Compound  Case  Functional  Remark  Ruthenium 3d5/2 electron binding energy below the Fermi level after calibration against a single experimental peak [eV]  Ru 3d5/2 chemical shift referenced to the substrate's own Ru 3d5/2 line [eV]
Ru(0001) with a quarter monolayer of atomic oxygen adsorbed at hcp hollows in a (2×2) arrangement  surface Ru atom (bonded to 9 Ru, and to N of the adsorbate; 1.2 Å below the adsorbate-free surface's top heavy atom) beside intact adsorbed benzotriazole, surface coverage 0.99 nm⁻²  RPBE ΔSCF on r2SCAN+rVV10 geometries  its lab check passed, but had no case like this  279.75  -0.25